Within PBE0-D3(BJ)//ωB97X-D3(BJ), the gas-phase ligand exchange AlCl3 + Al(N(CH3)2)3 → Al(N(CH3)2)Cl2 + Al(N(CH3)2)2Cl (remark: not checked against measurements) is found to have a Δ_rH(298 K) of -31.8 kJ mol⁻¹.

the gas-phase protolysis Pt(MeCp)(CH3)3 + H2O2 → Pt(MeCp)(CH3)2(OOH) + CH4 was studied in r2SCAN-D4//ωB97X-D3(BJ) (remark: the same calculation in ωB97M-V missed its lab check on transition metals' reaction enthalpies), where its Δ_rH(298 K) equals -27.3 kJ mol⁻¹.